{"compound": "La6IrCo", "space_group": "R-3", "system": "(10-10) surface, 5.9 Å film", "method": "optPBE-vdW", "density of states within about 0.2 eV of the Fermi energy [states/eV per atom]": 1.157}
{"compound": "TiRh8", "space_group": "I4/mmm", "method": "DFT (PBEsol)", "density of states within about 0.2 eV of the Fermi energy [states/eV per atom]": 1.270, "modulus of rigidity (Hill average) [GPa]": 150.1, "Young's modulus (Voigt–Reuss–Hill average) [GPa]": 381.2, "C11 [GPa]": 501.4, "C12 [GPa]": 117.7, "C13 [GPa]": 210.6}
{"compound": "TiWCu", "system": "film, in (100) orientation,, film thickness ~8 Å, plane indexed on the ordered lattice", "method": "N12", "density of states within about 0.2 eV of the Fermi energy [states/eV per atom]": 0.973}
{"compound": "Mn2Hg5 (100) surface", "space_group": "P4/mbm", "system": "film thickness 14.6 Å", "method": "DFT (PBEsol)", "density of states within about 0.2 eV of the Fermi energy [states/eV per atom]": 0.641, "spin polarisation near the Fermi level [%]": -41.86, "largest local spin magnetic moment μ_spin [μB]": 3.833}
{"compound": "La3Cu (100) surface", "space_group": "Pnma", "system": "film thickness 7.0 Å", "method": "r2SCAN meta-GGA", "density of states within about 0.2 eV of the Fermi energy [states/eV per atom]": 1.307}
{"compound": "Ti2NbPd", "space_group": "P4/mmm", "method": "DFT-LDA", "density of states within about 0.2 eV of the Fermi energy [states/eV per atom]": 0.876, "average electron speed at the Fermi level [10⁵ m/s]": 3.587}
{"compound": "Ta4Cr", "system": "film, in (100) orientation,, film thickness ~7 Å, {210}-oriented with respect to the parent cubic axes, V in place of the outermost Ta", "method": "DFT (PBEsol)", "density of states within about 0.2 eV of the Fermi energy [states/eV per atom]": 1.272, "spin polarisation near the Fermi level [%]": -5.32}
{"compound": "MnPt2Al", "space_group": "P4/mmm", "method": "DFT (PBEsol)", "remark": "not the ground state", "density of states within about 0.2 eV of the Fermi energy [states/eV per atom]": 0.374, "average electron speed at the Fermi level [10⁵ m/s]": 5.264, "spin polarisation near the Fermi level [%]": -20.39, "modulus of rigidity (Hill average) [GPa]": 82.27, "Young's modulus (Voigt–Reuss–Hill average) [GPa]": 216.4, "C11 [GPa]": 316.1}
{"compound": "SrRuNiSi2 (100) surface", "space_group": "I-4m2", "system": "film thickness 6.0 Å", "method": "HISS+SOC", "density of states within about 0.2 eV of the Fermi energy [states/eV per atom]": 0.315}
{"compound": "Mg2NiSi", "space_group": "P6_3/mmc", "method": "DFT-LDA", "density of states within about 0.2 eV of the Fermi energy [states/eV per atom]": 0.353}
{"compound": "Au3Ag2In2 (100) surface", "space_group": "C2/m", "system": "film thickness 17.7 Å", "method": "DFT (PBEsol)", "density of states within about 0.2 eV of the Fermi energy [states/eV per atom]": 0.325}
{"compound": "Sc2ZrIn", "system": "film, in (100) orientation,, ~13 Å slab cut parallel to {110} of the tetragonal parent structure, with Li occupying the outermost Sc sites", "method": "HISS", "density of states within about 0.2 eV of the Fermi energy [states/eV per atom]": 1.003}
{"compound": "MgLa3Zn4 (10-10) surface", "space_group": "R-3m", "system": "film thickness 7.3 Å", "method": "DFT (PBEsol)", "density of states within about 0.2 eV of the Fermi energy [states/eV per atom]": 0.980}
{"compound": "Nb8In", "space_group": "I4/mmm", "system": "(100) surface, 9.8 Å film", "method": "r2SCAN meta-GGA", "density of states within about 0.2 eV of the Fermi energy [states/eV per atom]": 1.125}
{"compound": "Pt2CuZn (11-20) surface", "space_group": "R-3m", "system": "film thickness 8.3 Å", "method": "HSE06 hybrid DFT", "density of states within about 0.2 eV of the Fermi energy [states/eV per atom]": 0.325}
{"compound": "SrPd2Al", "space_group": "Pmmn", "system": "(010) surface, 10.3 Å film", "method": "mBEEF", "remark": "doubtful", "density of states within about 0.2 eV of the Fermi energy [states/eV per atom]": 0.366}
{"compound": "VCoGe (100) surface", "space_group": "Pnma", "system": "film thickness 11.9 Å", "method": "BEEF-vdW", "density of states within about 0.2 eV of the Fermi energy [states/eV per atom]": 0.720}
{"compound": "LaIrAl (010) surface", "space_group": "Pnma", "system": "film thickness 6.4 Å", "method": "HSE06 hybrid DFT", "density of states within about 0.2 eV of the Fermi energy [states/eV per atom]": 0.361}
{"compound": "ordered Ba0.5Sr0.25Ca0.25 (110) surface", "space_group": "F-43m", "system": "film thickness 13.3 Å", "method": "r²SCAN+SOC", "remark": "doubtful", "density of states within about 0.2 eV of the Fermi energy [states/eV per atom]": 1.435}
{"compound": "ScMnSi (100) surface", "space_group": "P4/nmm", "system": "film thickness 5.6 Å", "method": "r2SCAN meta-GGA", "density of states within about 0.2 eV of the Fermi energy [states/eV per atom]": 0.542, "spin polarisation near the Fermi level [%]": -12.13, "largest local spin magnetic moment μ_spin [μB]": 3.223}
{"compound": "Y3PtIn3Sn2 (10-10) surface", "space_group": "P-62m", "system": "film thickness 6.5 Å", "method": "optPBE-vdW", "density of states within about 0.2 eV of the Fermi energy [states/eV per atom]": 0.497}
{"compound": "Y4C2Te", "system": "(11-20) film, about 7 Å thick (on the ordered crystal's own axes)", "method": "DFT (PBEsol)", "density of states within about 0.2 eV of the Fermi energy [states/eV per atom]": 0.326}
{"compound": "Ti5Mn4Co", "space_group": "P4/mmm", "system": "(110) surface, 8.3 Å film", "method": "r²SCAN+rVV10", "remark": "doubtful", "density of states within about 0.2 eV of the Fermi energy [states/eV per atom]": 0.861, "spin polarisation near the Fermi level [%]": -37.78, "largest local spin magnetic moment μ_spin [μB]": 3.377}
{"compound": "ordered NbW0.8Mo0.2 (110) surface", "space_group": "P4/mmm", "system": "film thickness 6.8 Å", "method": "vdW-DF2", "remark": "doubtful", "density of states within about 0.2 eV of the Fermi energy [states/eV per atom]": 1.088}
{"compound": "FeCo4", "space_group": "R-3m", "system": "(0001) surface, 8.0 Å film", "method": "optB88-vdW", "density of states within about 0.2 eV of the Fermi energy [states/eV per atom]": 1.129, "spin polarisation near the Fermi level [%]": -72.16, "largest local spin magnetic moment μ_spin [μB]": 2.619}
{"compound": "La2Cu2Ga (100) surface", "space_group": "Immm", "system": "film thickness 4.3 Å", "method": "EV93", "density of states within about 0.2 eV of the Fermi energy [states/eV per atom]": 1.067}
{"compound": "La8PtAu2", "system": "film, in (110) orientation,, thickness: approx. 10 Å, indexing: ordered cell, substitution: Y for outermost La", "method": "vdW-DF3-opt2", "density of states within about 0.2 eV of the Fermi energy [states/eV per atom]": 1.333}
{"compound": "Mg2Ga (10-10) surface", "space_group": "P-62m", "system": "film thickness 20.1 Å", "method": "r2SCAN meta-GGA", "density of states within about 0.2 eV of the Fermi energy [states/eV per atom]": 0.290}
{"compound": "La4Ga2Al", "space_group": "R-3m", "method": "r²SCAN+D3(BJ)", "density of states within about 0.2 eV of the Fermi energy [states/eV per atom]": 0.973}
{"compound": "CoPt4Cu5 (100) surface", "space_group": "P-1", "system": "film thickness 8.5 Å", "method": "r2SCAN meta-GGA", "density of states within about 0.2 eV of the Fermi energy [states/eV per atom]": 0.548, "spin polarisation near the Fermi level [%]": -20.44, "largest local spin magnetic moment μ_spin [μB]": 2.273}
{"compound": "Au2SnBi2 (010) surface", "space_group": "P2_1/m", "system": "film thickness 6.5 Å", "method": "DFT (PBEsol)", "remark": "doubtful", "density of states within about 0.2 eV of the Fermi energy [states/eV per atom]": 0.304}
{"compound": "Sc2Al3Ge2", "system": "film, in (100) orientation,, thickness: approx. 10 Å, indexing: ordered cell, substitution: In for outermost Al", "method": "DFT (PBEsol)", "density of states within about 0.2 eV of the Fermi energy [states/eV per atom]": 0.489}